First-principles data

wurtzite AlN, defect pair of a Hf-on-Al substitution and a Ti-on-Al substitution, charge 0, spin 1, about C1 symmetry, nucleus: Ti with 4 N at 1.99 to 2.11 Å, part of the defect and with the most spin by HSE06 -> net spin on the atom (in its Voronoi cell) 1.262 electrons, net s spin on the atom (in its PAW sphere) 0.013 electrons, net p spin on the atom (in its PAW sphere) 0.030 electrons, net d spin on the atom (in its PAW sphere) 1.069 electrons
amorphous In-Ga oxide (In:Ga = 2:1), O atom (neighbours In at 2.08 Å (which has 6 O), In at 2.12 Å (6 O), In at 2.19 Å (6 O)), defect-free, quenched sample 8, 1 eV broadening, energy scale calibrated to ZnO's measured peak by LAK with a full core hole on r²SCAN geometries (remark: not checked against measurements; a learned potential made the glass) -> peak cross-section of the O K-edge absorption (1st of 3 peaks) 1.00 Mb, peak cross-section of the O K-edge absorption (2nd of 3 peaks) 0.80 Mb, peak cross-section of the O K-edge absorption (3rd of 3 peaks) 0.40 Mb
homogeneous gas-phase silylation step VOCl3 + Si2Cl6 → VO(SiCl3)Cl2 + SiCl4 by transition-state theory with Eckart tunneling on r²SCAN-D4//ωB97X-D3(BJ) (remark: not checked against measurements) -> log10 of the rate constant in cm³ molecule⁻¹ s⁻¹ (100 °C, high-pressure limit) -48.4, log10 of the rate constant in cm³ molecule⁻¹ s⁻¹ (200 °C, high-pressure limit) -41.5, log10 of the rate constant in cm³ molecule⁻¹ s⁻¹ (300 °C, high-pressure limit) -36.9, log10 of the rate constant in cm³ molecule⁻¹ s⁻¹ (400 °C, high-pressure limit) -33.7
amorphous HfO2 with 6.7 OH per nm², Cl atom (in Cl2Hf; bonded to Hf; accepting an H bond from O) of the adsorbed product of the step O-H* + O-HfCl3* → (O)2HfCl2* + HCl (earlier: HfCl4 binds at O-H and loses Cl as HCl), coverage 0.84 per nm² by r²SCAN on r²SCAN+rVV10 geometries (remark: one small patch, and a learned potential made the glass; the product may have lower forms) -> Bader charge of Cl (ground state) -0.69 e, Bader charge of Cl (with the core hole, counting its charge) 0.07 e, adsorbate's gain of Bader electrons with the core hole (which overstates the charge transfer) 0.25
Ta(110) (clean surface), C atom (bonded to H and 2 C, and to 2 Ta of the surface; C-C 1.45 to 1.50 Å, C-surface Ta 2.35 to 2.42 Å) of intact adsorbed pyridine, coverage = 0.81/nm2 by PBEsol ΔSCF on r²SCAN+rVV10 geometries (remark: not checked against measurements) -> core-level C 1s binding-energy shift (relative to C bonded to H and 2 C in gaseous pyridine, 1.39 and 1.39 Å from its heavy neighbours, after adding the adsorbate-free surface's work function) -1.53 eV
Si(100)-(2×1), with one Cl on each dimer atom, etch step (*Si)2(*SiCl)SiCl + Cl(g) → (*Si)(*SiCl)SiCl2 + *Si• (Cl• breaking the Si-Si back bond; biaxially strained by +2%), 1.23 nm² cell by r²SCAN+rVV10 (remark: not checked against measurements; without the halogen atom's spin-orbit coupling) -> adsorption energy before reaction (negative if bound) -0.30 eV, reaction energy (from the separated reactants to the product) -1.55 eV
rutile MgF2 [No. 136], Ir-on-Mg substitution by r²SCAN with HSE06 band edges -> zero phonon line (hole capture at charge 0) 5.63 eV, relaxation energy (hole capture at charge 0) 2.38 eV, mean phonon energy (hole capture at charge 0) 50 meV, lower bound on the Huang Rhys factor (hole capture at charge 0) 48.1, classical barrier to nonradiative capture (hole capture at charge 0) 1.11 eV, emission width at 300 K (hole capture at charge 0) 0.94 eV
unmodified iridium (111), ordered monolayer of the phosphonic acid C11H25O3P (R-PO(OH)2 → RPO3H* + ½ H2, R = undecyl), 5.24 × 10¹⁴ molecules/cm², 1 per cell by r²SCAN+rVV10 on rev-vdW-DF2 geometries (remark: not checked against measurements; a thicker slab probably binds a little more strongly) -> reaction energy per molecule (from the uncoated surface and the gas, negative if favourable) -2.30 eV
amorphous oxide of In and Zn in the atomic ratio 1:1, O atom (neighbours Zn at 1.93 Å (which has 4 O), Zn at 2.04 Å (4 O), In at 2.21 Å (5 O), In at 2.47 Å (6 O); 2.46 Å from the defect) at an O vacancy (charge 0; the missing O was bonded to 2 In and 2 Zn; nearest metals Zn at 1.7 Å, In at 1.8 Å, In at 2.1 Å, Zn at 2.3 Å and Zn at 3.0 Å) by HSE06 on r²SCAN geometries (remark: such values missed their lab check; a learned potential made the glass) -> quadrupole coupling C_Q of ¹⁷O -2.27 MHz, field-gradient asymmetry η 0.36
4H-SiC [P63mc], Mg on Si's site next to interstitial O, in its lowest form at each charge by HSE06 (remark: not checked against measurements) -> relaxation volume (charge 0) 15.9 Å³, slope of the formation energy with tensile biaxial strain in the (001) plane (charge 0) -335 meV/%, slope of the formation energy with tensile strain under uniaxial stress along [100] (charge 0, minimum over orientations) -139 meV/%, slope of the formation energy with tensile strain under uniaxial stress along [100] (charge 0, maximum over orientations) -120 meV/%
amorphous mixed oxide of indium, gallium and zinc in the atomic proportions 2:3:1, 13 O atoms (those within 4 Å of the defect) at an O vacancy (charge +2; the missing O was bonded to 1 In and 2 Ga; nearest metals Ga at 1.9 Å, Ga at 2.3 Å, In at 2.5 Å, In at 3.0 Å and Ga at 3.2 Å) by r2SCAN (remark: not checked against measurements; a learned potential made the glass; without the cell's charged background, about 0.2 eV higher per unit of positive charge) -> mean initial-state O 1s binding-energy shift (relative to the same atoms without the defect) 0.39 eV
cubic Y2O3 [No. 206], defect pair of a Ge-on-Y substitution and H in an interstitial position, most stable geometry for each charge state by r2SCAN (remark: the pair may not be bound; not checked against measurements) -> lowest principal value of the elastic dipole (positive if it expands the crystal) (charge -2, Fermi level at the valence band top) 5.5 eV, middle principal value of the elastic dipole (positive if it expands the crystal) (charge -2, Fermi level at the valence band top) 10.9 eV, highest principal value of the elastic dipole (positive if it expands the crystal) (charge -2, Fermi level at the valence band top) 13.2 eV
interstitial O in a non-crystalline In-Ga-Zn mixed oxide (In:Ga:Zn = 1:3:6 by moles of metal), charge -2, as an oxide ion, with O bonded to Zn at 1.98 Å, Ga at 2.08 Å, Zn at 2.10 Å, In at 2.22 Å, Zn at 2.29 Å by r2SCAN (remark: a learned potential made the glass; a lower form exists) -> highest harmonic wavenumber of the defect's atoms, with the host held 474 cm-1, Bader charge of that O -1.31 e
the reaction RuF4* → RuF3* + F* on Al/Ru-terminated RuAl(110) by harmonic transition-state theory on r²SCAN+rVV10//rev-vdW-DF2 (remark: the same calculation in rev-vdW-DF2 missed its lab check on barriers; the energy of spin polarization is rev-vdW-DF2's; the slab's lower magnetic state isn't used) -> log10 of the forward rate constant in s⁻¹ (200 °C) 8.4, log10 of the forward rate constant in s⁻¹ (300 °C) 9.2, log10 of the forward rate constant in s⁻¹ (400 °C) 9.7
α-Al2O3 [R-3c], interstitial Ni, neutral, 1e20 defects/cm³, averaged over directions by r²SCAN + T-matrix and Boltzmann transport (remark: this method missed its lab check) -> lattice thermal conductivity at 300 K (free paths limited by boundaries to 20 nm) 10.5 W/(m K), lattice thermal conductivity at 300 K (free paths limited by boundaries to 100 nm) 15.6 W/(m K), lattice thermal conductivity at 300 K (free paths limited by boundaries to 1000 nm) 21.2 W/(m K)
amorphous oxide of Ga and Zn in the atomic ratio 1:1, Ga atom (neighbours O at 1.86, 1.88 and 1.92 Å; nearest metal Zn at 2.77 Å; 1.89 Å from the defect) with the most spin in its sphere at an O vacancy holding one H (charge 0; as H on metal; the missing O was bonded to 1 Ga and 2 Zn; nearest metals Zn at 1.6 Å, Ga at 1.9 Å, Zn at 1.9 Å, Ga at 3.3 Å and Ga at 3.4 Å) by HSE06 on r²SCAN geometries (remark: not checked against measurements; a learned potential made the glass; this method's Ga and In couplings were 30 to 70% too small in two measured radicals; the isotropic part lacks core polarization; this form is never the stable one in HSE06) -> isotropic ⁶⁹Ga hyperfine coupling 3234 MHz, principal ⁶⁹Ga hyperfine value (smallest in size) 3160 MHz, principal ⁶⁹Ga hyperfine value (middle in size) 3162 MHz, principal ⁶⁹Ga hyperfine value (largest in size) 3381 MHz
amorphous Al2O3/amorphous InGaZnO4 heterostructure, O atom (bonded to 3 Al at 1.78 to 1.89 Å; 2.9 Å from the defect's centre; 5.3 Å into the amorphous Al2O3 from the other interface) at an O vacancy with added Cl (charge +1; 5.2 Å into the amorphous Al2O3 from the interface) in a stack by HSE06 ΔSCF (remark: atoms' shifts narrowly missed their lab check; one small model of the interface) -> core-level O 1s binding-energy shift (relative to the same atom without the defect) 0.73 eV
zinc blende GaN co-doped with 8.33% Mg and 4.17% Ta on the cation sites, zero pressure, one Ga42Mg4Ta2N48 SQS by r²SCAN+rVV10 (remark: not checked against measurements) -> energy relative to the wurtzite phase 53.8 meV per formula unit
β-Si3N4(0001) functionalized with NH2 at 6.0/nm² and NH at 6.0/nm², band of the rock of NH2 bonded to Si (one mode per cell) at the reacting site before the step N-HfCl2(NH2)* + NH3 → N-HfCl(NH2)2* + HCl (earlier: HfCl4 binds at N-H and loses Cl as HCl, then NH3 replaces the grafted group's Cl with NH2, releasing HCl), 1.5 nm² per periodic cell by rev-vdW-DF2 (remark: such values missed their lab check in r2SCAN+rVV10; less sure, as it couples to atoms that were held) -> harmonic wavenumber 881 cm-1
surface reaction SiCl3CH3_ads → SiCl2CH3_ads + Cl_ads on Ti5Si3(0001), Si/Ti termination by harmonic transition-state theory on optB88-vdW//rev-vdW-DF2 (remark: the same calculation in rev-vdW-DF2 missed its lab check on barriers; the program warned about an electronic state; no saddle was found on the path) -> log10 of the backward rate constant in s⁻¹ (300 °C, per site at unit coverages) -15.2, log10 of the reaction probability per collision from the gas (300 °C) 0.0
Al-substituted Pbca Hf0.75Zr0.25O2 (antipolar orthorhombic), Al/(all cations) = 6.25%, compensating O vacancy site fraction = 1.56%, zero pressure, one Hf23Zr7Al2O63 SQS by HSE06 on r²SCAN+rVV10 geometries (remark: not checked against measurements) -> calculated band gap (counting any defect levels) 5.36 eV
bare AlAs (110) surface, reaction GeH4(g) → GeH3* + H* (dissociative adsorption; GeH3 goes to the Al atom and H to the As atom) at two bonded surface atoms (bare Al and bare As), A_cell = 1.36 nm² by rev-vdW-DF2//r²SCAN+rVV10 (remark: r2SCAN+rVV10 missed its lab check on barriers) -> activation barrier (from the adsorbed state) 1.02 eV, transition-state energy (relative to the separated reactants) 0.62 eV, reverse barrier 0.61 eV
F transfer to the surface (WOF4* → WOF3* + F*) on the Si-terminated (112) slab of tetragonal WSi2 with a preadsorbed I layer of 5.6 atoms nm⁻², slab cell with a surface area of 1.24 nm² by harmonic transition-state theory on rev-vdW-DF2 (remark: this method missed its lab check on clean surfaces' barriers; the surface itself rearranges; the layer has a lower arrangement that the search missed; the layer rearranges into a higher form than its reference, and a lower one may exist; may include a further rebuilding of the surface; may be too fast, as any rise to the separated fragments isn't counted) -> log10 of the forward rate constant in s⁻¹ (200 °C) 0.7, log10 of the forward rate constant in s⁻¹ (300 °C) 2.7, log10 of the forward rate constant in s⁻¹ (400 °C) 4.1
α-quartz SiO2, defect pair of an Al-on-Si substitution and a Ga-on-Si substitution, most stable geometry for each charge state by DD-r²SCAN (remark: the supercell may bias an open shell's anisotropy; not checked against measurements) -> lowest principal value of the elastic dipole (positive if it expands the crystal) (charge -1, Fermi level at the valence band top) 1.0 eV, middle principal value of the elastic dipole (positive if it expands the crystal) (charge -1, Fermi level at the valence band top) 3.5 eV, highest principal value of the elastic dipole (positive if it expands the crystal) (charge -1, Fermi level at the valence band top) 7.8 eV
amorphous SiO2 on amorphous InGaZnO4, In atom (bonded to 5 O at 2.02 to 2.15 Å; 4.2 Å from the defect's centre; 4.7 Å into the amorphous InGaZnO4 from the interface) at interstitial O (charge +1; spin moment 1 μB; 2.7 Å into the amorphous InGaZnO4 from the interface) in a stack by HSE06 ΔSCF (remark: atoms' shifts narrowly missed their lab check; one small model of the interface; the mean of any spin-split line; includes a wider rearrangement of the stack) -> core-level In 3d binding-energy shift (relative to the same atom without the defect) 0.15 eV
rutile GeO2 (P42/mnm) with F on 3.12% of the O sites (2.2×10²¹ cm⁻³), periodic array of neutral dopants, at the undoped r2SCAN lattice, no spin-orbit coupling by TASK on r²SCAN geometries (remark: not checked against measurements) -> Fermi level above the conduction band edge (undoped host with as many electrons in rigid bands) 1.492 eV, density of states at the Fermi level (undoped host with as many electrons in rigid bands) 3e+21 per eV per cm³
amorphous mixed oxide of indium, gallium and zinc in the atomic proportions 5:1:3, O atom (bonded to 1 In, 1 Ga and 2 Zn; 3.36 Å from the defect) at an O vacancy holding one H (charge +1; as H on metal; the missing O was bonded to 2 In and 2 Zn; nearest metals Zn at 1.9 Å, Zn at 2.0 Å, In at 2.2 Å, In at 2.4 Å and Ga at 3.3 Å) by r2SCAN (remark: not checked against measurements; a learned potential made the glass; without the cell's charged background, about 0.2 eV higher per unit of positive charge; with the core hole its sign may differ) -> initial-state O 1s binding-energy shift (relative to its element's mean in the defect-free film) 0.66 eV, initial-state O 1s binding-energy shift (relative to the same atom without the defect) -0.17 eV
gaseous ZrCl4(OMe2), name: tetrachloro(dimethyl ether)zirconium by binary-encounter-Bethe (BEB) theory on G0W0 levels//ωB97X-D3(BJ) (remark: not checked against measurements) -> electron-impact ionization rate coefficient (Maxwellian electrons, kT = 2 eV) 4.4e-16 m³/s, electron-impact ionization rate coefficient (Maxwellian electrons, kT = 3 eV) 4.4e-15 m³/s, electron-impact ionization rate coefficient (Maxwellian electrons, kT = 5 eV) 3.2e-14 m³/s, electron-impact ionization rate coefficient (Maxwellian electrons, kT = 10 eV) 1.8e-13 m³/s
dissociation of adsorbed CH3OH into adsorbed CH3O and H on Rh(211) with 1.7 preadsorbed Cp ligands per nm², slab cell with a surface area of 1.78 nm² by RPBE//rev-vdW-DF2 (remark: not checked against measurements; the search may have missed a lower arrangement of the layer) -> reaction energy (each species adsorbed separately) -0.57 eV
near-interface O vacancy in HfO2/GaN(0001), 0.8 Å from the Ga-face GaN (0001) interface (interface 1) into the amorphous HfO2, bonded to 1 Ga + 2 Hf by HISS (remark: one site in one model; includes a wider rearrangement of the stack; not converged with the cell's size; a lower structure may be missing; the same calculation in HSE06 missed its lab check) -> transition level above valence band of GaN (+2/0) 2.43 eV
(111) surface of germanium with every outermost atom terminated by a single hydrogen atom, etch step (*Ge)3GeH + N2O(g) → (*Ge)2GeH-O-*Ge + N2(g) (N2O inserting O into the Ge-Ge back bond), A_cell = 1.25 nm² by r²SCAN+rVV10 (remark: its k-points omit Γ, so the gap may be too wide) -> highest occupied level of the slab (before the step, relative to vacuum) -4.69 eV, lowest unoccupied level of the slab (before the step, relative to vacuum) -3.21 eV, highest occupied level of the slab (after the step, with any gaseous product gone, relative to vacuum) -4.89 eV
PbTiO3 (perovskite, 8 f.u. cell, 1 Zr in place of Ti), P4mm symmetry, cell clamped at its zero-stress size and shape, pseudocubic a ≤ b ≤ c, single domain, T = 0 K by LDA (remark: the same calculation in r2SCAN+rVV10 missed its lab check; functionals give different forms of the perovskite cell; the cell is polar, so this may be a frozen ferroelectric's response) -> mean static permittivity 141, static permittivity along a 197, static permittivity along b 197, static permittivity along c 29.0